rev-vdW-DF2 predicts that Mo(HBr)N* → MoN* + HBr* on the Mo/N-terminated β-Mo2N(001) surface (remark: this method missed its lab check; the top lies below the separated reactants or products) has an activation barrier relative to the adsorbed reactant of 0.23 eV.

RPBE//rev-vdW-DF2 gives scission of the bond between Al and N(CH3)2 in Al(N(CH3)2)2(acac)* giving Al(N(CH3)2)(acac)* + N(CH3)2* on the Al/Rh-terminated RhAl(110) slab (acac: acetylacetonate) (remark: the reactant is unbound in this method, so this means little; the top lies below the separated reactants or products) an activation barrier relative to the adsorbed reactant of -0.51 eV.